DFT results

According to r²SCAN+rVV10 with HSE06 band edges, cubic SrS(100) contacted by cubic Co2MnSn(100) (remark: this method failed a lab check: a barrier's change between two metals on one substrate) has an electron barrier of 0.571 eV and a hole barrier of 2.85 eV.
At the r²SCAN+rVV10 with HSE06 band edges level, hexagonal AlN(11-20) contacted by cubic TbZn(110) (remark: this method failed a lab check: a barrier's change between two metals on one substrate; 4f levels left out) shows an electron barrier of 2.70 eV and a hole barrier of 2.94 eV.
According to r²SCAN+rVV10 with HSE06 band edges, monoclinic Ga2O3(100) contacted by cubic Rh(100) (remark: this method failed a lab check: a barrier's change between two metals on one substrate) has an electron barrier of 0.641 eV and a hole barrier of 3.53 eV.
According to r²SCAN+rVV10 with HSE06 band edges, Pm-3m FeNi3(100) on Fm-3m SrO(100) (remark: this method failed a lab check: a barrier's change between two metals on one substrate) has an electron barrier of 0.964 eV and a hole barrier of 3.81 eV.
At the r²SCAN+rVV10 with HSE06 band edges level, hexagonal AlN(10-10) contacted by hexagonal Hf5Si3(0001), lattice match 2 (remark: this method failed a lab check: a barrier's change between two metals on one substrate) shows an electron barrier of 2.11 eV and a hole barrier of 3.53 eV.
According to r²SCAN+rVV10 with HSE06 band edges, 4H SiC(0001)A contacted by hexagonal MoP(0001), lattice match 3 (remark: this method failed a lab check: a barrier's change between two metals on one substrate) has an electron barrier of 1.63 eV and a hole barrier of 1.51 eV.
According to r²SCAN+rVV10 with HSE06 band edges, I4/mmm In(101) on F-43m CuI(111)A, fit 2 (remark: this method failed a lab check: a barrier's change between two metals on one substrate) has an electron barrier of 1.86 eV and a hole barrier of 0.696 eV.
According to r²SCAN+rVV10 with HSE06 band edges, cubic NaF(100) contacted by hexagonal TaGe2(10-10) (remark: this method failed a lab check: a barrier's change between two metals on one substrate) has an electron barrier of 2.17 eV and a hole barrier of 6.67 eV.
According to r²SCAN+rVV10 with HSE06 band edges, Pnma Ni2Si(001) on F-43m CuI(100), fit 2 (remark: this method failed a lab check: a barrier's change between two metals on one substrate) has an electron barrier of 1.73 eV and a hole barrier of 0.824 eV.
At the r²SCAN+rVV10 with HSE06 band edges level, Im-3m W(111) on P63/mmc BN(0001) (remark: this method failed a lab check: a barrier's change between two metals on one substrate) shows an electron barrier of 2.23 eV and a hole barrier of 3.29 eV.
At the r²SCAN+rVV10 with HSE06 band edges level, cubic MgS(100) contacted by cubic Co2FeAl(100) (remark: this method failed a lab check: a barrier's change between two metals on one substrate) shows an electron barrier of 0.726 eV and a hole barrier of 3.11 eV.
At the r²SCAN+rVV10 with HSE06 band edges level, the Ni(001)/orthorhombic perovskite-type CaSnO3(001) interface shows an electron barrier of 0.847 eV.
According to r²SCAN+rVV10 with HSE06 band edges, cubic CdF2(110) contacted by tetragonal RuO2(110), lattice match 2 (remark: this method failed a lab check: a barrier's change between two metals on one substrate) has an electron barrier of 0.468 eV and a hole barrier of 4.76 eV.
According to r²SCAN+rVV10 with HSE06 band edges, the Hf(0001)/rock salt-type LiF(110) interface has an electron barrier of 4.49 eV.
At the r²SCAN+rVV10 with HSE06 band edges level, rhombohedral InF3(0001) contacted by cubic Ni(111) (remark: this method failed a lab check: a barrier's change between two metals on one substrate) shows an electron barrier of 1.09 eV and a hole barrier of 5.35 eV.
At the r²SCAN+rVV10 with HSE06 band edges level, hexagonal AlN(10-10) contacted by orthorhombic ZrSi(001) (remark: this method failed a lab check: a barrier's change between two metals on one substrate) shows an electron barrier of 2.29 eV and a hole barrier of 3.36 eV.